Relaxed structures from a DFT study of Si on Ge's site in free-standing monolayer GeS (puckered)

They can include metastable forms and reference structures, such as a clean host or a free molecule. Learned potentials proposed many of the starting structures, and made any amorphous part.

A slab (Ge49S50Si, charge -1, net moment 1 μB), relaxed in rev-vdW-DF2:
100
Lattice="18.3517 0 0 0 21.881 0 0 0 19" pbc="T T F"
Ge 3.462 21.742 7.62
Ge 0.018 21.69 7.728
S 1.784 19.933 7.872
Ge 14.67 0.007 8.029
Ge 3.713 17.427 8.003
Ge 18.333 17.427 8.01
Ge 10.935 0.036 8.148
Ge 14.689 4.39 8.142
Ge 3.689 13.126 8.143
Ge 18.338 13.119 8.125
Ge 14.66 17.492 8.086
Ge 7.284 17.55 8.142
S 16.578 2.768 8.224
S 1.938 2.851 8.218
Ge 7.267 4.326 8.235
Ge 10.959 4.347 8.202
Ge 0.054 4.46 8.161
Ge 3.796 4.471 8.187
Ge 11.019 8.729 8.198
Ge 14.683 8.708 8.183
Ge 0.015 8.763 8.171
Ge 3.693 8.814 8.194
Ge 7.381 8.808 8.211
Ge 7.364 13.138 8.182
Ge 11.002 13.139 8.181
Ge 14.658 13.132 8.159
S 1.833 15.793 8.243
Ge 10.97 17.561 8.153
S 16.482 20.183 8.173
Ge 7.19 0.097 8.254
S 12.846 2.728 8.341
S 5.558 15.77 8.319
S 16.469 15.811 8.314
S 12.824 20.278 8.308
S 1.856 7.142 8.403
S 9.191 7.1 8.414
S 12.858 7.056 8.42
S 16.535 7.087 8.409
S 5.539 7.181 8.42
S 1.834 11.477 8.368
S 5.536 11.474 8.396
S 9.212 11.472 8.427
S 12.83 11.493 8.409
S 16.484 11.484 8.377
S 9.142 15.928 8.403
S 12.802 15.894 8.367
S 5.339 20.339 8.438
S 9.084 20.297 8.368
S 9.125 2.698 8.461
S 5.413 2.667 8.58
Si 2.377 1.104 9.53
S 0.284 0.465 10.058
S 3.632 17.959 10.335
Ge 1.846 19.682 10.29
S 14.786 0.543 10.381
S 0.01 18.046 10.354
S 14.7 18.072 10.432
S 11.023 0.512 10.513
Ge 16.653 2.198 10.535
S 14.747 4.803 10.522
S 0.044 4.889 10.52
S 3.706 5.013 10.54
S 3.676 9.343 10.549
S 14.683 9.273 10.529
S 18.342 9.32 10.521
S 3.665 13.688 10.485
S 7.363 13.682 10.534
S 11.007 13.714 10.532
S 14.654 13.693 10.513
S 18.331 13.682 10.466
S 7.253 18.13 10.496
S 10.996 18.126 10.496
Ge 16.54 19.723 10.548
S 7.262 0.523 10.62
S 11.03 4.865 10.556
S 7.354 4.974 10.555
S 7.381 9.33 10.569
S 11.045 9.258 10.557
Ge 1.815 15.34 10.627
Ge 12.911 2.167 10.682
Ge 1.816 10.979 10.733
Ge 16.49 10.955 10.733
Ge 5.513 15.331 10.686
Ge 16.487 15.345 10.677
Ge 12.844 15.38 10.723
Ge 5.36 19.691 10.75
Ge 9.12 19.781 10.715
Ge 12.857 19.751 10.666
Ge 9.14 2.117 10.813
Ge 12.882 6.501 10.763
Ge 16.54 6.505 10.761
Ge 1.843 6.59 10.759
Ge 5.535 6.645 10.78
Ge 9.228 6.572 10.768
Ge 12.858 10.94 10.759
Ge 5.537 10.973 10.76
Ge 9.247 10.957 10.783
Ge 9.18 15.358 10.753
Ge 5.486 2.402 10.985
S 3.368 1.355 11.38

A slab (Ge49S50Si, charge -2), relaxed in rev-vdW-DF2:
100
Lattice="18.3517 0 0 0 21.881 0 0 0 19" pbc="T T F"
Ge 1.813 21.446 7.378
Ge 17.625 0.066 8.091
Ge 14.907 21.761 8.239
S 1.836 3.016 8.42
Ge 3.77 4.537 8.546
Ge 7.258 21.582 8.532
Ge 11.046 21.632 8.518
Ge 7.34 4.405 8.603
Ge 10.974 4.457 8.62
Ge 0.003 4.737 8.61
Ge 14.623 4.656 8.626
S 16.473 19.858 8.602
S 5.471 2.791 8.687
S 9.173 2.774 8.748
S 12.866 2.886 8.685
S 16.536 3.125 8.672
Ge 0.019 17.432 8.699
S 1.807 19.517 8.747
Ge 14.641 17.307 8.798
Ge 3.711 17.546 8.773
S 5.534 19.985 8.826
Ge 0.03 8.925 8.9
Ge 3.724 8.926 8.915
Ge 14.661 8.904 8.94
Ge 11.019 17.426 8.948
Ge 7.337 17.485 8.94
S 12.813 20.034 8.858
S 9.21 20.063 8.939
S 1.882 7.29 9.017
S 16.533 7.258 9.029
Ge 7.351 8.88 8.953
Ge 10.974 8.887 8.972
Ge 0.005 13.201 8.975
Ge 3.711 13.226 9.007
Ge 14.661 13.166 9.045
S 1.875 15.797 9.018
S 5.523 7.241 9.061
S 9.159 7.208 9.072
S 12.824 7.25 9.073
Ge 7.367 13.229 9.091
Ge 10.998 13.153 9.089
S 16.437 15.672 9.113
S 16.522 11.527 9.201
S 1.864 11.56 9.189
S 5.539 11.566 9.246
S 12.808 15.722 9.247
S 5.586 15.784 9.216
S 9.171 11.516 9.297
S 12.818 11.476 9.253
S 9.2 15.791 9.277
Si 1.988 1.021 9.365
S 0.008 0.604 10.341
S 14.878 0.643 10.536
S 7.278 0.526 10.824
S 11.075 0.56 10.805
Ge 16.634 2.324 10.942
S 3.667 4.874 10.946
S 3.377 0.772 10.969
Ge 5.358 2.189 11.023
Ge 12.95 2.156 10.973
S 7.32 4.837 10.994
S 11.013 4.869 11.016
S 0.059 4.968 11
S 14.688 4.956 11.026
Ge 16.543 19.676 11.026
Ge 9.146 2.108 11.071
S 18.293 17.944 11.07
S 3.673 18.024 11.143
S 14.704 18.061 11.094
Ge 1.804 19.667 11.1
Ge 12.878 19.746 11.214
Ge 5.468 19.795 11.156
Ge 5.497 6.462 11.348
Ge 1.908 6.563 11.317
Ge 16.549 6.577 11.342
S 0.03 9.32 11.275
S 3.689 9.341 11.293
S 7.326 9.293 11.335
S 14.704 9.293 11.316
S 0.018 13.724 11.317
S 7.361 18.103 11.276
S 11.05 18.072 11.27
Ge 9.193 19.734 11.333
Ge 9.15 6.461 11.357
Ge 12.811 6.537 11.372
S 10.991 9.261 11.356
S 14.671 13.6 11.41
S 3.666 13.736 11.355
Ge 1.848 15.446 11.39
Ge 1.861 10.99 11.524
Ge 16.535 10.962 11.536
S 11.022 13.634 11.459
S 7.362 13.669 11.459
Ge 16.501 15.345 11.467
Ge 9.16 10.925 11.622
Ge 12.832 10.921 11.584
Ge 5.525 10.979 11.575
Ge 9.19 15.339 11.616
Ge 12.856 15.271 11.606
Ge 5.526 15.385 11.552
